First-principles data

At the BEEF-vdW on rescaled rev-vdW-DF2 geometries level, Pd in place of one Si atom 2.1 Å below the Sc-terminated ScSi(010) surface (axes c < a < b) (remark: the same calculation in rev-vdW-DF2 missed its lab check on pure metals; reference state: run without spin, though it may be magnetic) shows a segregation energy E_seg with respect to the same type of site at a depth of 5.4 Å (negative if this site is favoured) of -0.16 eV. At the r2SCAN+rVV10 on rescaled rev-vdW-DF2 geometries level, Hf in place of one N atom 0.8 Å below the N-terminated ε-TaN(10-11) surface (Hf relaxes off the site) (remark: the same calculation in rev-vdW-DF2 missed its lab check on pure metals; reference state: metastable, as a structure with a displaced host atom lies over 1 eV lower) shows a segregation energy E_seg with respect to the same type of site at a depth of 4.8 Å (negative if this site is favoured) of -9.06 eV. At the RPBE on r2SCAN geometries level, Be on Os's site at the I2 stacking fault on (0001) in Os (P63/mmc) (remark: not checked against measurements; the reference site may not be converged) shows an E_seg at the site nearest the fault plane, negative for binding of -0.266 eV. According to BEEF-vdW on rescaled rev-vdW-DF2 geometries, a single Al_N substitutional defect in the first atomic layer of TiN(100) (aluminum relaxes away from the ideal site) (remark: the same calculation in rev-vdW-DF2 missed its lab check on pure metals; reference state: run without spin, though it may be magnetic) has a segregation energy E_seg with respect to the same type of site at a depth of 4.3 Å (negative if this site is favoured) of -4.98 eV. At the r2SCAN (VASP) level, Ru substituting for Sc at the (111) coherent twin boundary in ScAl₃ (Pm-3m, cubic) (mirror-related twin domains) (remark: not checked against measurements; the reference site may not be converged; a lower structure may be missing) shows an E_seg at the site nearest the fault plane, negative for binding of -0.068 eV, a minimum segregation energy among sites near the fault, negative if attractive of -0.246 eV and a change in the fault energy per 1% of sites (of the Sc sites, estimated for a dilute random solution) of -2.4 mJ/m². At the HSE06 on r2SCAN geometries (VASP) level, Al-site Ti at the (111) ISF in AlN (F-43m, cubic) (charge state +1) (remark: not checked against measurements; uncertain by about 0.02 eV from the potential step across the fault) shows a dopant segregation energy at the site closest to the fault plane, taken from the side of the polar fault with the lower dopant energy, negative values meaning segregation is favored of 0.231 eV and a dopant segregation energy at the most favorable site near the fault, taken from the side of the polar fault with the lower dopant energy, negative values meaning segregation is favored of 0.018 eV. According to HSE06 on r2SCAN geometries (VASP), Mn substituting for Ga at the (111) coherent twin boundary in GaAs (F-43m, cubic) (rotational twin, charge state -1) (remark: not checked against measurements; uncertain by about 0.005 eV from the potential step across the fault) has a dopant segregation energy at the site closest to the fault plane, taken from the side of the polar fault with the lower dopant energy, negative values meaning segregation is favored of -0.022 eV.